DFT results

## CoAlIr4Pt6 (Amm2, orthorhombic)
r2SCAN+rVV10 results
remark: not the ground state; doubtful: it includes the strain energy of another functional's geometry
energy of mixing ΔE_mix (reference states: Pt3Ir2Al and Pt3Ir2Co, both in space group Cmmm): -1.128 meV per atom